{"formula": "K₃F₂Cl", "sg": "P3̄m1", "xc": "B3LYP", "calculated lowest direct bandgap [eV]": 6.356}
{"formula": "Hg₇S₅Se₂", "sg": "R3m", "xc": "hybrid DFT (HSE06)", "calculated band gap [eV]": 0.0}